First-principles data

Sn2TlKBr6 (R3, rhombohedral) by hybrid DFT (HSE06) -> mean atomic volume 40.5 Å³ per atom